{"formula": "PdPt2Ni8", "sg": "C2/m", "xc": "SevenNet-0 (machine-learned potential)", "bulk modulus [GPa]": 241}
{"formula": "NiAs-type BeTe", "sg": "P63/mmc", "case": "at 10 GPa", "xc": "PET-OMAD-S (machine-learned potential)", "volume [Å³/atom]": 17}
{"formula": "MgPbZn2Se2S2", "sg": "Cm", "case": "lattice fixed to that of MgHgZn2Se2S2", "xc": "hybrid DFT (HSE06)", "calculated band gap [eV]": 1.5}
{"formula": "SrLaRu2Ge2", "sg": "P4mm", "xc": "HISS", "lowest zone-center optical phonon frequency (negative if imaginary) [1/cm]": 99.69}